orthorhombic Ba₂TaNO₃ (No. 63) | DFT-r2SCAN (remark: doubtful) | hole effective mass (harmonic mean over directions) 0.508 m0
ScInN2 (R3m) | TM | hole effective mass (harmonic mean over directions) 0.427 m0
monoclinic ordered Sr₂Cd₀.₅Hg₀.₅As₂ (No. 8) | SG4 (remark: doubtful: the gap is so narrow that the bands may be inverted) | hole effective mass (harmonic mean over directions) 0.153 m0
MgTlAsCl6 (P312) | DFT-PBEsol | hole effective mass (harmonic mean over directions) 1.512 m0 | Voigt–Reuss–Hill shear modulus 8.06 GPa | Young's modulus (Voigt–Reuss–Hill average) 21.39 GPa | elastic tensor component C11 40.62 GPa | elastic tensor component C12 20.69 GPa
monoclinic ordered K₂PtSe₁.₅S₀.₅ (No. 5) | r2SCAN+SOC (remark: doubtful) | hole effective mass (harmonic mean over directions) 1.718 m0
rhombohedral HfSi₅C₆ (No. 146) | LAK | hole effective mass (harmonic mean over directions) 1.068 m0
SrYAuS3 (Cmcm) | DFT-PBEsol | hole effective mass (harmonic mean over directions) 0.501 m0 | Voigt–Reuss–Hill shear modulus 17.82 GPa | Young's modulus (Voigt–Reuss–Hill average) 48.70 GPa | Poisson's ratio from the Hill-averaged bulk and shear moduli 0.366 | longitudinal sound speed in the polycrystalline material 3.775 km s⁻¹
tetragonal ordered Hg₀.₁₂₅Cd₀.₁₂₅Zn₀.₇₅Se (No. 111) | LMBJ | hole effective mass (harmonic mean over directions) 0.402 m0
BaSr3Te2Br4 (Pm) | HSE06+D3(BJ) | hole effective mass (harmonic mean over directions) 0.717 m0 | Voigt–Reuss–Hill shear modulus 10.93 GPa | Young's modulus (Voigt–Reuss–Hill average) 28.11 GPa | max. Γ phonon freq. (computed cell) 160.8 1/cm | energy of mixing ΔE_mix (reference states: Sr₂TeBr₂ and Ba₂TeBr₂, both in space group R3̄m) 3.376 meV atom⁻¹ | Poisson's ratio from the Hill-averaged bulk and shear moduli 0.286
monoclinic Bi₃SbSe₂Te₄ (No. 6) | r2SCAN+D3(BJ) | hole effective mass (harmonic mean over directions) 0.169 m0 | max. Γ phonon freq. (computed cell) 166.5 1/cm | energy of mixing ΔE_mix (reference states: Sb₂SeTe₂ and Bi₂SeTe₂, both in space group R3̄m) 1.693 meV atom⁻¹
Rb2ZrBr5I (I4mm) | DFT-PBEsol | hole effective mass (harmonic mean over directions) 0.832 m0
monoclinic Rb₂Li₂ThO₄ (No. 12) | r2SCAN+D3(BJ)-ATM (remark: doubtful) | hole effective mass (harmonic mean over directions) 3.918 m0
orthorhombic Ca₄TeSeF₄ (No. 65) | DFT-PBEsol (remark: doubtful: it relaxed to a cell whose proportions differ from the given one's by over 8%) | hole effective mass (harmonic mean over directions) 0.583 m0 | Voigt–Reuss–Hill shear modulus 29.27 GPa | Young's modulus (Voigt–Reuss–Hill average) 75.79 GPa | max. Γ phonon freq. (computed cell) 370.5 1/cm | energy of mixing ΔE_mix (reference states: Ca₂TeF₂ and Ca₂SeF₂, both in space group I4/mmm) 8.547 meV atom⁻¹ | Poisson's ratio from the Hill-averaged bulk and shear moduli 0.295
Na2CdSnBr6 (R3) | DFT-PBEsol | hole effective mass (harmonic mean over directions) 1.178 m0 | Voigt–Reuss–Hill shear modulus 7.84 GPa | Young's modulus (Voigt–Reuss–Hill average) 21.24 GPa | elastic tensor component C11 33.59 GPa | elastic tensor component C12 18.75 GPa
triclinic ordered BaAs₁.₂₅P₁.₇₅ (No. 1) | DFT-PBEsol (remark: doubtful) | hole effective mass (harmonic mean over directions) 0.934 m0
ScIn2Ga2N5 (Imm2) | DFT-PBEsol | hole effective mass (harmonic mean over directions) 0.586 m0 | Voigt–Reuss–Hill shear modulus 60.75 GPa | Young's modulus (Voigt–Reuss–Hill average) 161.2 GPa | Poisson's ratio from the Hill-averaged bulk and shear moduli 0.327 | longitudinal sound speed in the polycrystalline material 6.296 km s⁻¹
tetragonal RbNa₂CuO₂ (No. 139) | DFT-PBEsol (remark: doubtful) | hole effective mass (harmonic mean over directions) 2.545 m0
rhombohedral RbAuF₆ (No. 148) | BEEF-vdW | hole effective mass (harmonic mean over directions) 4.891 m0 | Voigt–Reuss–Hill shear modulus 7.79 GPa | Young's modulus (Voigt–Reuss–Hill average) 20.35 GPa | elastic tensor component C11 33.56 GPa | elastic tensor component C12 12.19 GPa
Cs5F4I (C2/m) | r2SCAN+D4 (remark: doubtful) | hole effective mass (harmonic mean over directions) 1.393 m0
tetragonal PbSi₆C₇ (No. 119) | mBJ | hole effective mass (harmonic mean over directions) 0.801 m0
Rb2SnCl4Br2 (I4/mmm) | AM05 (remark: doubtful) | hole effective mass (harmonic mean over directions) 1.314 m0
tetragonal Be₄CdTe₅ (No. 119) | DFT-r2SCAN | hole effective mass (harmonic mean over directions) 0.343 m0
KSeO2H (P21/m) | DFT-r2SCAN (remark: doubtful) | hole effective mass (harmonic mean over directions) 2.700 m0
rhombohedral ordered MgSn₀.₅Ge₀.₅O₃ (No. 146) | DFT-r2SCAN | hole effective mass (harmonic mean over directions) 1.869 m0 | Voigt–Reuss–Hill shear modulus 96.14 GPa | Young's modulus (Voigt–Reuss–Hill average) 243.4 GPa | max. Γ phonon freq. (computed cell) 675.0 1/cm | energy of mixing ΔE_mix (reference states: MgGeO₃ and MgSnO₃, both in space group R3̄) 12.34 meV atom⁻¹ | Poisson's ratio from the Hill-averaged bulk and shear moduli 0.266
rhombohedral Ca₂AlBiO₆ (No. 146) | PBEsol+D3 (remark: doubtful) | hole effective mass (harmonic mean over directions) 3.235 m0
monoclinic Ba₂Sb₂Se₅ (No. 14) | DFT-r2SCAN | hole effective mass (harmonic mean over directions) 0.635 m0
orthorhombic TiSi₂C₃ (No. 25) | DFT-r2SCAN (remark: doubtful) | hole effective mass (harmonic mean over directions) 0.987 m0
BaTa2O6 (P-31m) | DFT-r2SCAN | hole effective mass (harmonic mean over directions) 1.109 m0 | Voigt–Reuss–Hill shear modulus 39.71 GPa | Young's modulus (Voigt–Reuss–Hill average) 104.9 GPa | elastic tensor component C11 227.5 GPa | elastic tensor component C12 121.7 GPa
monoclinic ordered AsSbSe₀.₅S₀.₅Te₂ (No. 10) | MGGAC | hole effective mass (harmonic mean over directions) 0.180 m0
orthorhombic Ca₃SSe₂ (No. 71) | DFT-r2SCAN | hole effective mass (harmonic mean over directions) 0.493 m0
tetragonal BeOsGe (No. 107) | DFT-HSE06 (remark: doubtful) | hole effective mass (harmonic mean over directions) 0.252 m0
cubic NbRhPb (No. 216) | DFT (LDA) | hole effective mass (harmonic mean over directions) 0.400 m0 | Voigt–Reuss–Hill shear modulus 58.44 GPa | Young's modulus (Voigt–Reuss–Hill average) 157.2 GPa | elastic tensor component C11 248.3 GPa | elastic tensor component C12 130.1 GPa